Calculated properties

Th3Sb4 (I-43d) by r2SCAN+rVV10 => E_f -1.1 eV per atom
PdPt3Cu6 (P21/m) by DFT-r2SCAN => E_f -0.1 eV per atom
HfWN3 (C2/m), no spin by DFT-r2SCAN => E_f -1.0 eV per atom
AgBi3 (Cmce) by r2SCAN+rVV10 => E_f 0.2 eV per atom
In2SbSe5 (P-3m1) by r2SCAN+rVV10 => E_f -0.4 eV per atom
YCo2Cu3 (Pmma) by DFT-r2SCAN => E_f 0.0 eV per atom
Th4Mn2Ni8Be3Si3As4N4 (I4/mmm) by DFT-r2SCAN => E_f -1.0 eV per atom
La3Au5Si2 (Cm) by DFT-r2SCAN => E_f -0.8 eV per atom
Sr3Y2Si3 (Fmm2) by DFT-r2SCAN => E_f -0.5 eV per atom
V3W2B4C3 (P-6m2) by DFT-r2SCAN => E_f -0.5 eV per atom
Ba3NiTe4 (Cmcm) by DFT-r2SCAN => E_f -1.6 eV per atom
MgAl2O4 (I-42d) by DFT-r2SCAN => E_f -3.2 eV per atom [experimental value: MgAl2O4 (spinel, Fd-3m): formation enthalpy -2300.3 kJ/mol (298 K, assessed for consistency with phase equilibria)]